Computed values

* SbSeBr (Pnma, #62): r²SCAN+rVV10 cell volume per atom 28.9 Å3/atom